First-principles data

Pd5Pt3Te12 [#6]
functional: OFR2
density of electronic states g(E) within roughly 0.4 eV on either side of the Fermi level: 0.396 states/eV per atom